Computed values

r²SCAN+U gives monoclinic NiAlW₂O₈ (space group No. 3) a D_calc of 7.76 g cm⁻³ and an energy relative to competing phases of 38 meV atom⁻¹.

r²SCAN+rVV10 gives the (101) surface of Hf15SiO32 (space group P1) (another cut) a surface energy of 1.52 J/m2.